Computed values

Ni(111) slab with a CHC adsorbate layer, A = 0.85 nm²
functional: rev-vdW-DF2
remark: the surface itself rearranges
Φ at 8.3 adsorbates per nm²: 3.91 eV
average net Bader charge on each adsorbate at 8.3 nm^-2: -0.59 e
Φ at 9.4 adsorbates per nm²: 3.77 eV
average net Bader charge on each adsorbate at 9.4 nm^-2: -0.53 e

S-adsorbed RuAl(110) (θ = 16.0 S/nm², initially adsorbate-free surface), cell area 1.00 nm²
functional: rev-vdW-DF2//r2SCAN+rVV10
remark: a rebuilt layer, which a real surface needn't reach; r2SCAN+rVV10 missed its lab check on level shifts; r2SCAN+rVV10's magnetism here may be an artefact
work function (WF): 5.72 eV
change in surface work function compared with the surface before modification: 0.79 eV

initially bare Mo(110), after adsorbing 1.2 Cl per nm², 0.84 nm² cell
functional: RPBE//r2SCAN+rVV10
remark: r2SCAN+rVV10 missed its lab check on level shifts
work function (WF): 4.35 eV
change in surface work function compared with the surface before modification: -0.03 eV

initially bare Al(111), after adsorbing 14.5 Br per nm², 0.83 nm² cell
functional: r2SCAN+rVV10
remark: a rebuilt layer, which a real surface needn't reach; this method missed its lab check on level shifts
work function (WF): 5.97 eV
change in surface work function compared with the surface before modification: 1.78 eV

WSi$_2$ (I4/mmm, no. 139), suspended 0.57 nm diameter [100]-oriented nanowire, 6 atoms/cell, cell formula W$_2$Si$_4$
functional: DFT-r2SCAN
remark: this method missed its lab check on elements' work functions; partly reconstructed from the ideal cut; counted from a Fermi level inside its gap
WF: 4.29 eV

adlayer of Cp on Si-terminated hexagonal MoSi2(10-11), A = 1.07 nm²
functional: rev-vdW-DF2
Φ at 3.7 adsorbates per nm²: 4.11 eV
average net Bader charge on each adsorbate at 3.7 nm^-2: -1.09 e
Φ at 5.6 adsorbates per nm²: 3.63 eV
average net Bader charge on each adsorbate at 5.6 nm^-2: -0.78 e

TiSi (Pnma, no. 62), suspended 0.55 nm diameter [001]-oriented nanowire, 8 atoms/cell, cell formula Ti$_4$Si$_4$
functional: DFT-r2SCAN
remark: this method missed its lab check on elements' work functions; magnetic here, unlike the bulk, perhaps spuriously
WF: 4.07 eV

NiSi$_2$ (Fm-3m, no. 225), freestanding 1.71 nm (110) film, 9 monolayers
functional: DFT-r2SCAN
remark: this method missed its lab check on elements' work functions
WF: 4.64 eV